dissociation of adsorbed SiHBr3 into adsorbed SiBr3 and H on W(110) by RPBE//rev-vdW-DF2 (remark: it probably has a faster way to split; the saddle is mainly another motion than the bond's breaking; the reactant is unbound in this method, so this means little; the top lies below the separated reactants or products) => activation barrier relative to the adsorbed reactant -0.19 eV